First-principles data

- CaWB₄ (Pbam): r2SCAN meta-GGA electrons per atom (filled shells, W 5d) 4.8, band centre from the Fermi level (filled shells, W 5d) -3.63 eV, electrons per atom (filled shells, B 2p) 2.6, band centre from the Fermi level (filled shells, B 2p) -4.11 eV
- ScMgAgGa (F4̄3m): r2SCAN meta-GGA electrons per atom (filled shells, Sc 3d) 2.0, band centre from the Fermi level (filled shells, Sc 3d) -2.01 eV, electrons per atom (filled shells, Ag 4d) 9.8, band centre from the Fermi level (filled shells, Ag 4d) -5.56 eV, electrons per atom (filled shells, Ga 4s) 1.4, band centre from the Fermi level (filled shells, Ga 4s) -6.64 eV
- V₃NiIr₂ (Cmmm): r2SCAN meta-GGA electrons per atom (filled shells, V 3d) 3.9, band centre from the Fermi level (filled shells, V 3d) -2.06 eV, electrons per atom (filled shells, Ni 3d) 8.8, band centre from the Fermi level (filled shells, Ni 3d) -2.25 eV, electrons per atom (filled shells, Ir 5d) 7.9, band centre from the Fermi level (filled shells, Ir 5d) -3.64 eV
- MgTe (P4/m): r2SCAN+rVV10 electrons per atom (filled shells, Te 5s) 1.9, band centre from the valence band top (filled shells, Te 5s) -9.80 eV, electrons per atom (filled shells, Te 5p) 5.3, band centre from the valence band top (filled shells, Te 5p) -1.25 eV
- m-ZrO₂: r2SCAN meta-GGA electrons per atom (filled shells, Zr 4d) 1.7, band centre from the valence band top (filled shells, Zr 4d) -3.26 eV, electrons per atom (filled shells, O 2p) 4.9, band centre from the valence band top (filled shells, O 2p) -2.26 eV
- SrLaCuSbO₆ (Pc): r2SCAN+U electrons per atom (filled shells, La 5d) 1.2, band centre from the valence band top (filled shells, La 5d) -2.61 eV, electrons per atom (filled shells, La 4f) 0.2, band centre from the valence band top (filled shells, La 4f) -1.79 eV, electrons per atom (filled shells, Cu 3d) 9.2, band centre from the valence band top (filled shells, Cu 3d) -3.28 eV
- ZrMoZn (R3̄m): r2SCAN meta-GGA electrons per atom (filled shells, Zr 4d) 3.2, band centre from the Fermi level (filled shells, Zr 4d) -1.68 eV, electrons per atom (filled shells, Mo 4d) 5.4, band centre from the Fermi level (filled shells, Mo 4d) -2.23 eV, electrons per atom (filled shells, Zn 3d) 9.9, band centre from the Fermi level (filled shells, Zn 3d) -7.29 eV
- Rb₃AuHCl (P2₁/m): r2SCAN+rVV10 electrons per atom (filled shells, Rb 4p) 6.0, band centre from the valence band top (filled shells, Rb 4p) -10.49 eV, electrons per atom (filled shells, Au 5d) 10, band centre from the valence band top (filled shells, Au 5d) -1.91 eV, electrons per atom (filled shells, H 1s) 1.6, band centre from the valence band top (filled shells, H 1s) -0.14 eV
- Sc₂Ir₅AlB₂ (P4/mbm): r2SCAN meta-GGA electrons per atom (filled shells, Sc 3d) 1.8, band centre from the Fermi level (filled shells, Sc 3d) -3.18 eV, electrons per atom (filled shells, Ir 5d) 7.9, band centre from the Fermi level (filled shells, Ir 5d) -3.80 eV, electrons per atom (filled shells, Al 3p) 2.4, band centre from the Fermi level (filled shells, Al 3p) -4.42 eV
- LiMnHP2O7 (P-1): r2SCAN+U electrons per atom (filled shells, O 2p) 5.1, band centre from the valence band top (filled shells, O 2p) -4.42 eV
- ScRhAuZn (I4̄m2): r2SCAN meta-GGA electrons per atom (filled shells, Sc 3d) 2.0, band centre from the Fermi level (filled shells, Sc 3d) -2.74 eV, electrons per atom (filled shells, Rh 4d) 8.6, band centre from the Fermi level (filled shells, Rh 4d) -2.36 eV, electrons per atom (filled shells, Au 5d) 9.6, band centre from the Fermi level (filled shells, Au 5d) -5.54 eV
- Cs2MoBr5Cl (Fmm2): r2SCAN+U+rVV10 electrons per atom (filled shells, Cl 3p) 5.5, band centre from the valence band top (filled shells, Cl 3p) -2.23 eV